Calculated properties

formula  symmetry  method  energy of mixing from CuAlO2 and CuGaO2 in the P63/mmc structure [meV/atom]
orthorhombic Cu2AlGaO4  Imm2, #44  DFT-PBEsol  7.803